Computed values

| compound | symmetry | case | method | remark | result | observed |
|---|---|---|---|---|---|---|
| Sr2In3Bi2 (110) surface | C2/m, monoclinic | 14.2 Å film | optB88-vdW | - | density of states within about 0.2 eV of the Fermi energy 0.383 states/eV per atom | - |
| gamma-VH2 | Fm-3m | - | DFT (r2SCAN) | - | unit-cell parameter a 4.187 angstrom | a = 4.271 Å (fcc) |
| InCr4CoSe8 | F-43m, cubic | neutral Co_Cr, 28-atom cell | hybrid DFT (HSE06) | - | density of states within about 0.4 eV of the Fermi energy 0.098 states/eV per atom; spin polarisation of the electronic states near the Fermi level 91.86 %; M_tot per cell 16.98 Bohr magnetons; maximum local spin moment 3.133 Bohr magnetons | - |
| Ra2SrPtO6 (110) surface | Fm-3m, cubic | 12.1 Å film | DFT-PBEsol | - | γ_surf 0.9 J m⁻² | - |
| MgLaRhSi2 | I-4m2 | Sb substituting for Si, 1 in 10 | DFT (r2SCAN) | - | substitutional energy -0.2 eV | - |
| Bi2STeI2 | - | Se_I (site 2 of 2) in a sheet, 1 in 12 | vdW-DF-cx | doubtful | workfunction 6.2 eV | - |
| V5MoMn4 (101) surface | P4/mmm, tetragonal | 11.3 Å film | DFT (r2SCAN) | - | average nearest-neighbour interatomic distance 2.398 angstrom; slab thickness between the outermost nuclei 10.58 angstrom; smallest interatomic separation 2.269 angstrom | - |
| Hf2Zr3C5 (100) surface | C2/m, monoclinic | 4.7 Å film | DFT-PBEsol | - | workfunction 3.7 eV | - |